Calculated properties

1. VPt4 (space group I4/m): DFT-PBEsol lowest optical phonon at the zone centre (negative if imaginary) 105.0 cm⁻¹
2. Ca2NiC2 (space group P-3m1): DFT (r2SCAN) lowest optical phonon at the zone centre (negative if imaginary) 46.20 cm⁻¹
3. Ba2CdZnO2S2 (space group P3m1): SevenNet-0+D3(BJ) (machine-learned potential) lowest optical phonon at the zone centre (negative if imaginary) 47.40 cm⁻¹
4. FeGe3 (space group P-1): DFT-PBEsol lowest optical phonon at the zone centre (negative if imaginary) 78.84 cm⁻¹
5. V3SiC (space group Pnma): PET-OMAD-S (machine-learned potential) lowest optical phonon at the zone centre (negative if imaginary) 115.7 cm⁻¹
6. BaRhPd2Ga4 (space group R-3m): MACE-MPA-0 (machine-learned potential) lowest optical phonon at the zone centre (negative if imaginary) 59.43 cm⁻¹
7. Sn5GeSe6 (space group C2/m): MACE-MPA-0 (machine-learned potential) lowest optical phonon at the zone centre (negative if imaginary) -52.04 cm⁻¹
8. La3Sb2S (space group P-3m1): PET-OMat-S (machine-learned potential) lowest optical phonon at the zone centre (negative if imaginary) 69.56 cm⁻¹